Simulation summary

## GeSi2N4 (#6), ε_biax = +1.5% in the (100) plane
MACE-MPA-0 (machine-learned potential) results
volume per atom: 11.4 A^3/atom

## BeHg4Te5 (#44)
MACE-MPA-0+D3(BJ) (machine-learned potential) results
shear modulus (VRH average): 14.32 GPa
Young's modulus (Voigt–Reuss–Hill average): 38.64 GPa
ν (Hill average): 0.349
speed of sound (longitudinal, polycrystalline): 2.874 km/s
transverse sound velocity vt of the polycrystalline aggregate: 1.384 km/s
θD^el: 145.6 K

## TiSiO4 (#164)
PBE results
directional harmonic mean hole mass ⟨1/mh*⟩⁻¹: 1.138 m_0

## CuAgO (#67), +2.4% uniaxial deformation along [001]
PBE results
calculated Eg^dir: 0.289 eV